Q: What does MACE-MPA-0 (machine-learned potential) give for orthorhombic Cu2GeSe2Te (Imm2, orthorhombic)?
A: The lowest zone-center optical phonon frequency (negative if imaginary) is 53.25 1/cm.

Q: What does HSE06 give for a film with its surfaces parallel to the (001) planes of RhLa3Se2 (about 9 Å thick (on the ordered crystal's own axes), with S for the outermost Se)?
A: The work function is 2.3 eV.